Task: estimate the r2SCAN+U result for BiCu3Mn4O12 in Im-3.
Answer: bulk modulus 214 GPa

Q: What does r2SCAN+rVV10 give for C48H20Cl4 in P-1?
A: The electron effective mass is 13.00 m_e.

Q: What does r²SCAN give for SrIr in Cmcm?
A: The nearest neighbours (Ir–Ir) is 2.39 Å and the nearest neighbours (Sr–Ir) is 3.06 Å.

Q: What does r²SCAN give for Sc3NiPt2 in P-3m1?
A: The interband ε2 (0.5 eV) is 41, the interband ε2 (0.75 eV) is 19, the interband ε2 (1 eV) is 13, the interband ε2 (1.25 eV) is 7.4, the interband ε2 (1.5 eV) is 7.8 and the interband ε2 (2 eV) is 6.5.

Task: estimate the r2SCAN+rVV10 result for Al2Te3 in Cc.
Answer: electrons per atom (filled shells, Al 3p) 1.8, electrons per atom (filled shells, Te 5s) 1.7, band centre from the valence band top (filled shells, Te 5s) -11.05 eV, electrons per atom (filled shells, Te 5p) 4.4 and band centre from the valence band top (filled shells, Te 5p) -2.53 eV

Q: What does r2SCAN+rVV10 give for C8H16Cl3N4S2Sb in P-1?
A: The mean Bader charge (N) is -1.30 e, the mean Bader charge (H) is 0.16 e, the mean Bader charge (Sb) is 1.47 e, the mean Bader charge (C) is 0.47 e, the mean Bader charge (S) is -0.22 e and the mean Bader charge (Cl) is -0.69 e.

Task: estimate the r²SCAN result for Y4CrOS6 in Pmn21.
Answer: effective density of valence states at 300 K 2.3e+20 per cm³, distance to the next valence band of its spin 0.00 eV and distance to the valence top of the other spin 0.05 eV

Task: estimate the r²SCAN result for YRh2B in Cmcm.
Answer: reflectance (450 nm) 50 %, reflectance (550 nm) 54 %, reflectance (633 nm) 55 % and reflectance (650 nm) 56 %